Calculated properties

compound, space group, case, functional, remark, result
HfAuAl, "P6̄m2, No. 187", -, PET-MAD-S 1.6 (machine-learned potential), without LO-TO splitting, highest phonon wavenumber at q = 0 (without LO–TO splitting) 347 cm-1
Pt₂Al, "Cmc2₁, No. 36", on the lattice of Ni2Al, PBEsol, -, electronic DOS in a window of about ±0.2 eV centered on the Fermi energy 0.403 states/eV per atom